First-principles data

## monoclinic SbF5 in C2/m
r²SCAN+D4 results
crystal lattice energy: 81.7 kJ/mol

## tetragonal ordered Hf0.5Zr0.5O2 in P-4m2
HSE06 hybrid DFT results
theoretical bandgap: 5.96 eV